First-principles data

* o-Hf₀.₅Zr₀.₅O₂(100) on a-Al₂O₃, Al atom (bonded to 5 O at 1.80 to 1.90 Å; 2.3 Å from the defect's centre; 0.8 Å into the amorphous Al2O3 from the interface) at an O vacancy (charge 0; at the interface) in a stack: HSE06 (remark: one small model of the interface; the alloy is an ordered stand-in) aluminum partial atomic charge (IAO scheme, ground state) 1.14 e
* amorphous ZrO2 on amorphous Al2O3, Al atom (bonded to 4 O at 1.74 to 1.81 Å; 2.8 Å from the defect's centre; 1.7 Å into the amorphous Al2O3 from the interface) at an O vacancy (charge 0; 0.9 Å into the amorphous Al2O3 from the interface) in a stack: HSE06 (remark: one small model of the interface; includes a wider rearrangement of the stack) aluminum partial atomic charge (IAO scheme, ground state) 1.32 e